Simulation summary

Crystal  System  Functional  Remark  Lower limit of lg(r_Si₃N₄/r_SiO₂) at 150 °C  log10 of the Si₃N₄/SiO₂ uptake rate ratio, upper limit, at 150 °C
NH₂/NH-terminated a-Si₃N₄ (4.3 and 4.3 nm⁻², respectively) versus OH-terminated a-SiO₂ (4.1 nm⁻²)  initial uptake of (ethylcyclopentadienyl)(pyrrolyl)ruthenium with no inhibitor, precursor at 10 Pa  transition-state theory on ωB97M-V//r²SCAN+rVV10 (no better than guessing on published processes)  r2SCAN+rVV10 missed its lab check on sticking probabilities; first steps on ideal surfaces, not a film's selectivity; one patch of a glass that a learned potential made; the limits are for a further step that takes 1 s or no time; the slab has a lower form; this approach missed its lab check on selectivity; uptake on SiO2 is rough  -19.2  -12.3